Calculated properties

Q: What does GW (G0W0@r²SCAN) give for InGaZnO4 [No. 160]?
A: The theoretical lowest direct band-gap energy E_dir is 3.111 eV.
When InGaZnO4 (R-3m) is measured, the band gap is 3.5 eV (single crystal).